DFT-r2SCAN predicts that TaVO4 (space group I41md) has a bulk modulus of 232 GPa.

r²SCAN+rVV10 gives BaSnS2 (space group P21/c, monoclinic) a bulk modulus of 33 GPa.

DFT-r2SCAN gives Nb8Rh23Al (space group P4/mmm) a bulk modulus of 266 GPa.

r²SCAN+rVV10 gives Li2WO3(TeO3) (space group P21/c, monoclinic) a bulk modulus of 59 GPa.